Simulation summary

Formula, Symmetry, Theory, Net moment [μB per atom]
MnAlPb, Pnma, r2SCAN meta-GGA, 1.15
CoNi₈, I4/mmm, PBEsol+SOC, 0.74
VPbO₂, R3̄m, PBEsol+U, 0.47
ScReNi₄, F4̄3m, LDA (VWN), 0.33